| formula | symmetry | case | theory | remark | result |
|---|---|---|---|---|---|
| CH3F–TiSi2(131) adsorption system (Strukturbericht C54 substrate, Si/Ti termination, Miller indices in the a < b < c setting) | - | - | detailed balance with unit sticking on RPBE//rev-vdW-DF2 | the same calculation in rev-vdW-DF2 missed its lab check on binding energies | base-10 logarithm of the desorption rate constant in s⁻¹ at 200 °C 12.1; base-10 logarithm of the desorption rate constant in s⁻¹ at 300 °C 12.5; base-10 logarithm of the desorption rate constant in s⁻¹ at 400 °C 12.8 |
| first transition state in the aqueous cleavage of the Ge-O bond of Ge(OH)3-OSiH3 (a cluster model of SiGe's oxide) by HF | - | 2 further explicit waters, etchant at 1 mol/L, associative path; at this point: Ge-F forms and H transfer | B3LYP-D4/C-PCM | - | internuclear distance of the scissile Ge–O bond to the leaving group 1.786 Å; magnitude of the imaginary vibrational frequency 153 cm^-1; internuclear distance of the nascent Ge–F bond 2.401 Å; angle between the incoming and leaving groups at the reaction center 176 ° |
| amorphous Ga-Zn oxide (Ga:Zn = 5:1) | - | Ga atom (neighbours O at 1.82, 1.84 and 1.85 Å; H at 1.62 Å; nearest metal Ga at 3.11 Å; 1.62 Å from the defect) at an O vacancy holding one H (charge -1; as H on metal; the missing O was bonded to 3 Ga; nearest metals Ga at 1.8 Å, Ga at 1.8 Å, Ga at 2.5 Å, Ga at 3.4 Å and Ga at 3.7 Å) | r2SCAN ΔSCF | not checked against measurements; a learned potential made the glass; metals trap two of the electrons; without the cell's charged background, about 0.2 eV higher per unit of positive charge | ΔBE(Ga 2p) relative to the Ga mean in the defect-free film -0.05 eV |
| monoclinic HfO2 | P21/c | Lu on Hf's site next to Ti on Hf's site, charge 0, spin 1/2, about C1 symmetry, nucleus: Ti with 7 O at 1.82 to 2.24 Å, part of the defect, 2.08 Å from the atom with the most spin | r2SCAN on HSE06 geometries | transition-metal guests' couplings missed their lab check; much of the isotropic part may be the PAW potential's error; the orbital term is left out, and may be large; in a test radical the isotropic part was over 25% off the all-electron value | A_iso(⁴⁷Ti) 5.20 MHz |
| AlMo3 | #223 | Sb atom occupying an Al lattice site, chemical potentials bounded by the elemental phases or spontaneous vacancy formation, competing compounds not considered | RPBE on r2SCAN geometries | not checked against measurements | Sb impurity formation energy in the Mo-rich limit, referenced to bulk Sb 0.35 eV; Sb impurity formation energy in the Al-rich limit, referenced to bulk Sb 1.27 eV |
| the gas-phase ligand exchange GaH(CH3)2 + SiH4 → GaH2(CH3) + SiH3CH3 | - | - | transition-state theory with Eckart tunneling on ωB97M-V//ωB97X-D3(BJ) | not checked against measurements | log10 of the high-pressure-limit rate constant (cm³ molecule⁻¹ s⁻¹) at 100 °C -30.4; log10 of the high-pressure-limit rate constant (cm³ molecule⁻¹ s⁻¹) at 200 °C -26.8; log10 of the high-pressure-limit rate constant (cm³ molecule⁻¹ s⁻¹) at 300 °C -24.4; log10 of the high-pressure-limit rate constant (cm³ molecule⁻¹ s⁻¹) at 400 °C -22.8 |
| In-Ga-Zn oxide (amorphous, 3:1:2 metal atomic ratio) | - | In atom (bonded to 6 O; 3.84 Å from the defect) at an O vacancy holding two H (charge +2; as one H on metal and a hydroxyl; the missing O was bonded to 1 In and 2 Zn; nearest metals Zn at 1.9 Å, Zn at 2.0 Å, In at 2.1 Å, In at 3.3 Å and Ga at 3.4 Å) | r²SCAN | such values missed their lab check, which had only other elements; a learned potential made the glass | ¹¹⁵In nuclear quadrupole coupling constant (C_Q) -181 MHz; quadrupolar asymmetry parameter ηQ 0.61 |
| iridium dioxide | #136 | vacancy-assisted Pt migration, Ir-site substitutional–vacancy pair, vacancy also on the Ir site | PBEsol on r2SCAN geometries | the same calculation in r2SCAN missed its lab check; a structure wasn't relaxed in its final electronic state | activation energy of diffusion at a fixed vacancy concentration 4.60 eV |
| cubic SrTiO3 (Pm-3m) with La on 12.5% of the Sr sites (2.1×10²¹ cm⁻³) | - | periodic array of neutral dopants, at the undoped r2SCAN lattice, no spin-orbit coupling | LAK on r2SCAN geometries | not checked against measurements; forms that distort the whole host were lower | Fermi level position above the conduction band edge of the undoped host in the rigid-band approximation (RBA) at the same electron count 0.214 eV; N(EF) of the undoped host with rigid bands filled to the same electron concentration 1.7e+22 per eV per cm³ |
| Si0.5Ge0.5(100)-2×1 with 1 ML of Cl (one on every dimer atom) | - | Cl atom (in Cl2MoO2; bonded to Mo; one of 2 alike) of reacted MoO2Cl2 (turned into Cl3MoO2 (with Cl from the slab, on Si)), surface coverage 0.82 nm⁻² | r2SCAN+rVV10 | one random arrangement of the alloy; other products may be lower | d(Cl–Mo) 2.29 Å; vertical position with respect to the top non-H surface atom prior to adsorption 2.2 Å |
| Si_2O≡Si• dangling bond with added SH, near the HfO2/Si(001) interface | - | depth 0.6 Å in the Si, lower (001) face against HfO2, interface 2 | r²SCAN | one site in one model; shallow levels aren't counted; a lower structure may be missing; the passivant also bonds to other atoms | thermodynamically stable charge state across the entire band gap of Si 0.00 e |
| aqueous [Au(C3H3N2)2]⁻ | - | linear, singlet, ligand bound by 2 ring N; ligand, in any protonation state: pyrazole | B3LYP-D4/C-PCM with no outer waters | - | distance from the Au center to the ligand's coordinated ring nitrogen 2.023 Å |